Computed values

hexagonal lanthanum oxide (#164), complex formed by F incorporated on the O sublattice and Hf incorporated on the La sublattice (F_O–Hf_La), charge -1, spin 1/2, on the O site with 6 La at a mean 2.73 Å, about C1 symmetry, nucleus: La with 7 O at 2.30 to 2.90 Å, 3.7 Å from the atom with the most spin by PBEsol on HSE06 geometries (remark: the cell is far too small for this state; the isotropic part lacks core polarization) -> isotropic hyperfine constant a_iso of ¹³⁹La 15.7 MHz, b(¹³⁹La) (A∥ = a_iso + 2b) 6.87 MHz